Simulation summary

[G0W0@r²SCAN] Y6As5 (C2/m): G0W0 electron lifetime at 2 eV = 5.5 fs, G0W0 electron inelastic scattering length at 2 eV = 1.8 nm, G0W0 electron inelastic scattering length at 5 eV = 0.6 nm, τh at 2 eV (G₀W₀) = 12.2 fs, hole IMFP at 2 eV (G0W0) = 2.9 nm
[DFT-r2SCAN] Sr3Ni7N4 (Immm): net spin moment = 0.00 Bohr magnetons per atom